First-principles data

At the HSE06 level, silicon atom replacing selenium in a free-standing 1T-PtSe2 monolayer (remark: such sites, shapes and spins missed their lab check) shows a net spin moment (charge +1) of 1 μB, a distance from the Si atom to its nearest neighbour, Pt (charge +1) of 2.26 Å, a Bader charge of the Si atom (charge +1) of 1.81 e, a net spin moment (charge 0) of 0.0 μB, a distance from the Si atom to its nearest neighbour, Pt (charge 0) of 2.28 Å and a Bader charge of the Si atom (charge 0) of 1.85 e.
At the HSE06 level, Rh_W defect in a free-standing 2H-WS2 monolayer (remark: such sites, shapes and spins missed their lab check) shows a net spin moment (charge -2) of 1 μB, a distance from the Rh atom to its nearest neighbour, S (charge -2) of 2.29 Å and a Bader charge of the Rh atom (charge -2) of 0.33 e.
At the HSE06 level, V_O + H near the interface of a-SiO2 on a-InGaZnO4 (model 2) (5.7 Å into the amorphous SiO2 from interface 1) (remark: one site in one model) shows a net spin moment (charge state 0) of 1 μB, a length of the H atom's shortest bond, to Si (charge state 0) of 1.45 Å, an intrinsic atomic orbital (IAO) charge of the H atom (charge state 0) of -0.18 e and a largest Hirshfeld spin of one atom, on Si (charge state 0) of 0.66 μB.
According to HSE06, a Si dangling bond (backed by two N and one O) with P in place of the Si near the interface of Si4O5N2 on Si(001) (4.1 Å into the amorphous Si4O5N2 from interface 1) (remark: one site in one model) has a net spin moment (charge state -1) of 1 μB, a length of the P atom's shortest bond, to O (charge state -1) of 1.63 Å, an intrinsic atomic orbital (IAO) charge of the P atom (charge state -1) of 0.73 e and a largest Hirshfeld spin of one atom, on P (charge state -1) of 0.70 μB.
At the HSE06 level, V_N defect in the interface region of a-Al2O3 on a-Si3N4 (0.2 Å into the amorphous Si3N4 from interface 2, at a site bonded to 2 Al + 2 Si) (remark: one site in one model) shows a net spin moment (charge state 0) of 1 μB, a shortest distance across the vacancy, Si-Al (charge state 0) of 2.43 Å and a largest Hirshfeld spin of one atom, on Si (charge state 0) of 0.29 μB.
At the HSE06 level, an O vacancy near the interface of SiO2 on Si(001) under 1.5% biaxial compression (2.7 Å into the amorphous SiO2 from interface 1, at a site bonded to 2 Si) (remark: one site in one model) shows a net spin moment (charge state 0) of 0.00 μB and a shortest distance across the vacancy, Si-Si (charge state 0) of 2.39 Å.
According to HSE06, O vacancy with added N near the amorphous Al2O3/amorphous InGaZn4O7 interface (1.9 Å into the amorphous Al2O3 from interface 1) (remark: one site in one model) has a net spin moment (charge state 0) of 1 μB, a length of the N atom's shortest bond, to Al (charge state 0) of 1.863 Å, an intrinsic atomic orbital (IAO) charge of the N atom (charge state 0) of -0.78 e and a largest Hirshfeld spin of one atom, on N (charge state 0) of 0.72 μB.
At the HSE06 level, an N dangling bond (backed by three Ga) with O in place of the N near the interface of SiO2 on the polar faces of Al0.25Ga0.75N (1.1 Å into the Al0.25Ga0.75N from interface 2, the N face, (000-1), of Al0.25Ga0.75N against SiO2) (remark: one site in one model) shows a net spin moment (charge state 0) of 0.00 μB, a length of the O atom's shortest bond, to Ga (charge state 0) of 1.875 Å and an intrinsic atomic orbital (IAO) charge of the O atom (charge state 0) of -0.74 e.
At the HSE06 level, an interface-adjacent O vacancy in the SiO2/4H-SiC(11-20) heterostructure (3.0 Å into the amorphous SiO2 from interface 2, at a site bonded to 2 Si) (remark: one site in one model) shows a net spin moment (charge state 0) of 0.00 μB and a shortest distance across the vacancy, Si-Si (charge state 0) of 2.52 Å.
According to HSE06, Cl on an outer site of N in free-standing monolayer MoSi2N4 (remark: such sites, shapes and spins missed their lab check) has a net spin moment (charge +2) of 0.0 μB, a distance from the Cl atom to its nearest neighbour, Si (charge +2) of 2.30 Å, a Bader charge of the Cl atom (charge +2) of -0.78 e, a net spin moment (charge 0) of 0.0 μB, a distance from the Cl atom to its nearest neighbour, Si (charge 0) of 2.19 Å and a Bader charge of the Cl atom (charge 0) of -0.75 e.
According to HSE06, V_O defect in the interface region of a-ZrO2 on a-SiO2 (3.1 Å into the amorphous SiO2 from interface 1, at a site bonded to 2 Si) (remark: one site in one model) has a net spin moment (charge state 0) of 0.00 μB and a shortest distance across the vacancy, Si-Si (charge state 0) of 2.58 Å.
According to HSE06, an N vacancy near the interface of Al2O3 on GaN(0001) (0.9 Å into the GaN from interface 2, the N face, (000-1), of GaN against Al2O3, at a site bonded to 1 Al + 3 Ga) (remark: one site in one model) has a net spin moment (charge state +1) of 0.00 μB and a shortest distance across the vacancy, Ga-Ga (charge state +1) of 3.01 Å.
At the HSE06 level, an interstitial H atom near the interface of Al0.25Ga0.75N strained in-plane to GaN(0001) (2.5 Å into the Al0.25Ga0.75N from interface 1, the Ga face, (0001), of GaN against Al0.25Ga0.75N, bonded to 1 N at charge +1, bonded to 3 Ga at charge -1) (remark: one site in one model) shows a net spin moment (charge state +1) of 0.00 μB, a length of the H atom's shortest bond, to N (charge state +1) of 1.006 Å and an intrinsic atomic orbital (IAO) charge of the H atom (charge state +1) of 0.25 e.
At the HSE06 level, an O vacancy near the interface of amorphous Al2O3 on amorphous InGaZnO4 (0.4 Å into the amorphous Al2O3 from interface 2, at a site bonded to 2 Al + 2 In) (remark: one site in one model) shows a net spin moment (charge state +2) of 0.00 μB and a shortest distance across the vacancy, Al-Al (charge state +2) of 2.81 Å.
According to HSE06, vacant Pt site in free-standing monolayer 1T-PtS2 (remark: such sites, shapes and spins missed their lab check) has a net spin moment (charge +1) of 1 μB, a net spin moment (charge 0) of 0.0 μB, a net spin moment (charge -1) of 1 μB and a net spin moment (charge -2) of 0.0 μB.
According to HSE06, Sb_Ga in free-standing monolayer GaS (remark: such sites, shapes and spins missed their lab check) has a net spin moment (charge -2) of 0.0 μB, a distance from the Sb atom to its nearest neighbour, S (charge -2) of 2.52 Å and a Bader charge of the Sb atom (charge -2) of 0.09 e.
According to HSE06, C substituting for B in free-standing single-layer h-BN (remark: such sites, shapes and spins missed their lab check) has a net spin moment (charge +1) of 0.0 μB, a distance from the C atom to its nearest neighbour, N (charge +1) of 1.36 Å, a Bader charge of the C atom (charge +1) of 1.52 e, a net spin moment (charge 0) of 1 μB, a distance from the C atom to its nearest neighbour, N (charge 0) of 1.41 Å and a Bader charge of the C atom (charge 0) of 1.16 e.
According to HSE06, a Si dangling bond (backed by three N) with added O near the interface of SiO2 on Si3N4 (2.0 Å into the amorphous Si3N4 from interface 1) (remark: one site in one model; the defect moves or rebonds away from this site) has a net spin moment (charge state 0) of 1 μB, a length of the O atom's shortest bond, to H (charge state 0) of 0.975 Å, an intrinsic atomic orbital (IAO) charge of the O atom (charge state 0) of -0.85 e and a largest Hirshfeld spin of one atom, on N (charge state 0) of 0.69 μB.
At the HSE06 level, a Si vacancy near the pseudomorphic Si0.75Ge0.25/Si(001) interface (2.1 Å into the Si0.75Ge0.25 from interface 1, at a site bonded to 4 Si) (remark: one site in one model) shows a net spin moment (charge state -1) of 1 μB, a shortest distance across the vacancy, Si-Si (charge state -1) of 2.75 Å and a largest Hirshfeld spin of one atom, on Si (charge state -1) of 0.22 μB.
At the HSE06 level, an O vacancy with added 2 H near the interface of monoclinic HfO2(001) on amorphous SiO2 (0.5 Å into the monoclinic HfO2 from interface 2) (remark: one site in one model; the passivant doesn't stay bonded at the defect) shows a net spin moment (charge state +4) of 0.00 μB.
At the HSE06 level, an N vacancy near the interface of Si3N4 on the polar faces of GaN (1.2 Å into the amorphous Si3N4 from interface 1, the Ga face, (0001), of GaN against Si3N4, at a site bonded to 1 Ga + 2 Si) (remark: one site in one model) shows a net spin moment (charge state 0) of 1 μB, a shortest distance across the vacancy, Si-Ga (charge state 0) of 2.56 Å and a largest Hirshfeld spin of one atom, on Si (charge state 0) of 0.31 μB.
According to HSE06, an O vacancy near the interface of SiO2 on Si-strained Si0.75Ge0.25(110) (4.7 Å into the amorphous SiO2 from interface 2, at a site bonded to 2 Si) (remark: one site in one model) has a net spin moment (charge state +2) of 0.00 μB and a shortest distance across the vacancy, Si-Si (charge state +2) of 5.53 Å.
At the r2SCAN level, a single K atom inserted into the a-Si:H network at 10 at.% H (charge +1, mean over cells) (remark: a learned potential made the glass) shows a net spin moment (at the start of migration) of 0 μB, a distance from K to its nearest atom (at the start of migration) of 2.45 Å and a strain energy of the glass (at the start of migration) of -0.22 eV.
According to HSE06, the F-decorated N vacancy close to the interface of Si3N4 on Si(001) (0.1 Å into the Si from interface 1) (remark: one site in one model) has a net spin moment (charge state +2) of 0.00 μB, a length of the F atom's shortest bond, to Si (charge state +2) of 1.658 Å and an intrinsic atomic orbital (IAO) charge of the F atom (charge state +2) of -0.54 e.